Q: What does DFT (r2SCAN) give for Ge6TeSe5 (010) (#8) (thickness t = 17.8 Å)?
A: The ionization energy is 4.97 eV.

Q: What does DFT-PBEsol give for CsTlO2 (11-20) (#166) (thickness t = 3.5 Å)?
A: The ionization energy is 4.25 eV.